DFT results

hydrolytic cleavage in water of the silicon–chlorine bond on a halogen-etched silicon surface modeled as a SiH2(SiH3)–Cl cluster, 3 further explicit waters, in pure water, associative path / DLPNO-CCSD(T)/CBS//B3LYP-D4 plus ωB97M-V/SMD solvation (remark: this method missed its lab check; the change with temperature is unreliable; rough, as its top isn't a saddle) / log10 of the Eyring rate per bond in s⁻¹ (80 °C, in pure water): 6.3 / log10 of the Eyring rate per bond in s⁻¹ (160 °C, in pure water): 6.1
reaction in which aqueous H2O2 retains its O–O bond while splitting the Ge–N bond of a Ge(OH)3-NH2 cluster mimicking an oxidized germanium nitride surface, 3 further explicit waters, etchant at 1 mol/L, associative path / ωB97M-V/C-PCM//B3LYP-D4 (remark: this method missed its lab check; the change with temperature is unreliable) / log10 of the Eyring rate per bond in s⁻¹ (80 °C, 1 mol/L of etchant): 3.5
aqueous cleavage of the Si-O bond of Si(CH3)-O at a corner of the cage Si4O6, whose other corners bear H (a cluster model of a low-k organosilicate) by F⁻, 3 further explicit waters, etchant at 1 mol/L, associative path / LC-ωPBE-D3(BJ)/SMD//B3LYP-D4 (remark: this method missed its lab check; the change with temperature is unreliable) / log10 of the Eyring rate per bond in s⁻¹ (80 °C, 1 mol/L of etchant): 4.1
Si-N bond scission by aqueous HF in Si(NH2)2F-NHSiH3 (a model cluster for Si3N4), 4 further explicit waters, etchant at 1 mol/L, associative path / r²SCAN-D4/SMD//B3LYP-D4 (remark: this method missed its lab check; the change with temperature is unreliable; probably overstates the barrier, as another protonated group would leave first; ωB97M-V's Si-N barriers are far below those from measured etch rates) / log10 of the Eyring rate per bond in s⁻¹ (80 °C, 1 mol/L of etchant): 4.8
aqueous cleavage of the Sn-O bond of Sn(OH)3-OIn(OH)2(H2O) (a cluster model of an oxide of In, Ga, Zn or Sn, such as IGZO or ITO) by water, 3 further explicit waters, in pure water, hydrolysis / LC-ωPBE-D3(BJ)/SMD//B3LYP-D4 (remark: this method missed its lab check; the change with temperature is unreliable; the metal has fewer neighbors than in many solids, so may react far more easily than its film; the metal may hold too few waters; ωB97M-V's barriers on metals are below measured ones; forms with a further bridge, which can be much lower, were left out) / log10 of the Eyring rate per bond in s⁻¹ (80 °C, in pure water): 5.3 / log10 of the Eyring rate per bond in s⁻¹ (160 °C, in pure water): 6.6
the aqueous cleavage of the Si-C bond of Si(OSiH3)2(OH)-CH3 (a cluster model of a low-k organosilicate) by F⁻, 3 further explicit waters, etchant at 1 mol/L, associative path / r²SCAN-D4/SMD//B3LYP-D4 (remark: this method missed its lab check; the change with temperature is unreliable) / log10 of the Eyring rate per bond in s⁻¹ (80 °C, 1 mol/L of etchant): -12.3
Si–N bond cleavage in the silicon nitride cluster model Si(NH2)2(OH)-NHSiH3 by two HF molecules in aqueous solution, 3 further explicit waters, etchant at 1 mol/L, its parts already together, associative path / ωB97M-V/C-PCM//B3LYP-D4 (remark: this method missed its lab check; the change with temperature is unreliable; probably overstates the barrier, as another protonated group would leave first; ωB97M-V's Si-N barriers are far below those from measured etch rates) / log10 of the Eyring rate per bond in s⁻¹ (80 °C, 1 mol/L of preassociated etchant): 5.8
aqueous Ge(GeH3)(SiH3)(OH)-SiH3 + HF reaction (Ge–Si cleavage, SiGe cluster model), 3 further explicit waters, etchant at 1 mol/L, direct path with no adduct / LC-ωPBE-D3(BJ)/SMD//B3LYP-D4 (remark: this method missed its lab check; the change with temperature is unreliable; ωB97M-V's barriers for Ge and SiGe are far above those from measured etch rates) / log10 of the Eyring rate per bond in s⁻¹ (80 °C, 1 mol/L of etchant): -13.0